monoclinic VEuKSe4 (space group P21/m) was studied in r2SCAN+rVV10, where its nearest neighbours (V–Se) equals 2.27 Å, its nearest neighbours (Eu–Se) equals 3.03 Å and its nearest neighbours (K–Se) equals 3.31 Å.

monoclinic AuCoY3 (space group C2/m) was studied in r2SCAN, where its states at the Fermi level equals 0.89 per eV per atom.

cubic GaZnYLa (space group F-43m) was studied in r2SCAN, where its elastic constant (C11) equals 93.1 GPa, its elastic constant (C12) equals 43.9 GPa and its elastic constant (C44) equals 47.7 GPa.

Within r2SCAN, orthorhombic Al2Zr5Te2 (space group Cmce) is found to have an electrons per atom (filled shells, Zr 4d) of 3.2, a band centre from the Fermi level (filled shells, Zr 4d) of -1.92 eV, an electrons per atom (filled shells, Al 3p) of 2.4, a band centre from the Fermi level (filled shells, Al 3p) of -2.24 eV, an electrons per atom (filled shells, Te 5s) of 1.6 and a band centre from the Fermi level (filled shells, Te 5s) of -12.81 eV.

Within r2SCAN, recoil-free γ-ray resonance absorption by tin-119 in tetragonal Sn2AgRhBa (space group I-4m2) is found to have an isomer shift against CaSnO3 or SnO2 (Sn) of 1.93 mm/s, a quadrupole splitting (Sn) of -1.08 mm/s, a field gradient Vzz (Sn) of 12.3 ×10²¹ V/m² and a field gradient's asymmetry (Sn) of 0.61.

orthorhombic GaY3O6 (space group Cmc21) was studied in r2SCAN shifted to the HSE06 gap, where its refractive index at long wavelengths equals 1.91, its electronic permittivity equals 3.63, its refractive index at 589 nm equals 1.93, its birefringence at long wavelengths equals 0.032, its birefringence at 589 nm equals 0.034 and its Abbe number equals 46.

cubic SiN2 (space group Pa-3) was studied in r2SCAN, where its field gradient Vzz (Si) equals 0.099 ×10²¹ V/m², its field gradient's asymmetry (Si) equals 0.00, its field gradient Vzz (N) equals 9.64 ×10²¹ V/m², its field gradient's asymmetry (N) equals 0.00, its quadrupole coupling size (N) equals 4.76 MHz and its highest NQR line (N) equals 3.57 MHz.

Within r2SCAN, orthorhombic PtMg2Ca (space group Pnma) is found to have a permittivity at 633 nm (ε1) of -11 and a permittivity at 633 nm (ε2) of 12.